First-principles data

vdW-DF-cx gives a neutral Ge-site vacancy (site 3 of 3) in Sn3SiGe4 [No. 38] (32-atom cell, from the pure elements) (remark: doubtful: it includes the strain energy of another functional's geometry) a formation energy of 1.18 eV.